Calculated properties

H6HfK2O6 in R-3 / r²SCAN+SOC / valence-band spin splitting: 0.00 meV / coefficient α of the SOC-induced valence-band spin splitting: 0.00 eV Å / CB spin splitting: 0.00 meV / spin-splitting coefficient α_CB: 0.00 eV Å